DFT results

compound; space group; case; theory; remark; highest zone-center phonon [cm⁻¹]
D022 TaNi3; #139; under biaxial strain of -1.2% in the (100) plane; PET-OMat-S (machine-learned potential); without LO-TO splitting; 245
TaNi5; #189; uniaxially strained by -3% along [0001]; DFT (r2SCAN); without LO-TO splitting; 327